Calculated properties

According to DFT-r2SCAN, Ta at an Cu site in a-Cu<sub>50</sub>Ta<sub>50</sub> (sample mean, one value per site) (remark: not checked against measurements; a learned potential made the glass; some hops differ from the host atom's; only 2 sites gave a value; sites were chosen for an easy hop of the host's atom) has a binding energy to a neighbouring Cu vacancy (positive if they attract) of 0.56 eV.